Calculated properties

When cadmium tin telluride (Cd4SnTe5) in R3m is calculated with PBEsol (remark: without LO-TO splitting), the highest phonon wavenumber at q = 0 (without LO–TO splitting) is 155 cm⁻¹.
We ran optPBE-vdW on iridium tin selenide (IrSnSe4) in P-1 and found that its near-Fermi-level density of states (DOS, window half-width ≈ 0.4 eV) is 0.671 states/eV per atom.